First-principles data

Calculations on the W_Hf substitutional defect near the interface of amorphous HfO$_{2}$ on 1L WS$_{2}$ (within a-HfO$_{2}$, 5.7 Å beyond interface 1, first shell of 6 O) with r²SCAN+rVV10 (remark: one site in one model; the same calculation in HSE06 missed its lab check) yield a (+2/+1) charge transition level above the VBM of monolayer WS$_{2}$ of 1.51 eV.